transition-state theory on r2SCAN+rVV10 gives the reaction O-H* + LaCp3 → O-La(C5H5)2* + CpH (first ligand exchange) on α-cristobalite SiO2(101) slab with 4.9 single Si–OH groups per square nanometer of surface (1.63 nm² supercell) (remark: this method missed its lab check on barriers; the products lie above the transition state) a log10 of the rate constant (s⁻¹) for reaction from the adsorbed state at 100 °C of 4.5, a log10 of the rate constant (s⁻¹) for reaction from the adsorbed state at 200 °C of 6.2, a log10 of the rate constant (s⁻¹) for reaction from the adsorbed state at 300 °C of 7.3 and a log10 of the rate constant (s⁻¹) for reaction from the adsorbed state at 400 °C of 8.1. transition-state theory on r2SCAN+rVV10 predicts that the etch step (*N)2(*NH)SiF + HF(g) + NH3(g) → (*N)2SiF2···*NH2 + NH3(g) (HF adding across the Si-N back bond (to *NH), with NH3 as the proton's relay) on OH/NH-terminated β-Si3N4(0001) (6.0 and 6.0 nm⁻², respectively) (1.50 nm² surface cell) (remark: this method missed its lab check on barriers; a lower path may exist; the surface is metastable, as it has a lower form) has a log10 of the rate constant (s⁻¹) from the adsorbed state at 25 °C of -14.6, a log10 of the rate constant (s⁻¹) from the adsorbed state at 250 °C of -3.0 and a log10 of the rate constant (s⁻¹) from the adsorbed state at 600 °C of 3.3.